First-principles data

PBE predicts that NbW [#221] has a density of states N(E) averaged over approximately EF ± 0.2 eV of 0.620 states/eV per atom, a mean Fermi velocity ⟨vF⟩ of 7.783 10⁵ m/s, a modulus of rigidity (Hill average) of 80.40 GPa, a VRH Young's modulus of 216.5 GPa, an elastic stiffness coefficient c11 of 374.8 GPa and an elastic stiffness coefficient c12 of 164.2 GPa.
PBEsol predicts that BMoW [#156] has a density of states N(E) averaged over approximately EF ± 0.2 eV of 0.403 states/eV per atom and a mean Fermi velocity ⟨vF⟩ of 5.779 10⁵ m/s.